DFT results

crystal; space group; theory; formation energy [eV/atom]
LaZrPN₄; No. 63; r2SCAN+rVV10; -1.52